crystal, space group, system, functional, remark, result
orthorhombic TiTaSi4, "F222, no. 22", "neutral Ti_Ta, 36-atom supercell, referenced to the pure elements", PET-OMat-S (machine-learned potential), -, formation energy -0.2 eV
orthorhombic hafnium silicate, "Cmmm, no. 65", "(010)-oriented surface, film thickness 9.8 Å", HSE06@PBE, -, conduction band minimum below the vacuum level 5.1 eV
tetragonal lithium bromide, "I4/mmm, no. 139", "neutral H_i, biaxially strained by +2% in the (001) plane, cell of 32 atoms", DFT-LDA, -, total magnetic moment per cell 1 μ_B; largest local magnetic moment (spin contribution) 0.272 μ_B
trigonal PdPtTe2, "P-3m1, no. 164", "(11-20)-oriented surface, film thickness 6.3 Å", PET-OMAD-S (machine-learned potential), -, specific surface energy 0.6 J/m2
monoclinic Ga2AlInO6, "Cm, no. 8", -, DFT (PBEsol), -, highest zone-center phonon frequency of the computed cell 766.3 cm^-1; mixing energy relative to GaAlO3 and GaInO3 in the Cm structure -17.14 meV/atom
β-gallium oxide, -, "(100)-oriented surface, film thickness 17.9 Å", HSE06@PBE, -, ionization potential (IP) 8.4 eV
cubic WSBr, "F-43m, no. 216", "vanadium incorporated on the tungsten sublattice, 1 of 8 replaced", BLYP, doubtful: it includes the strain energy of another functional's geometry, ΔE_sub -1.2 eV
Al5GaN6, -, "(10-10)-oriented film, ~9 Å thick ({11-20} of the parent hexagonal lattice), outermost Al replaced by In", DFT-LDA, -, conduction band minimum below the vacuum level 4.3 eV